Computed values

- HfTiN2 (hafnium titanium nitride) (P-6m2), (11-20) facet, 4.6 Å thick layer: DFT (PBE) near-Fermi-level density of states (DOS, window half-width ≈ 0.2 eV) 0.681 states/eV per atom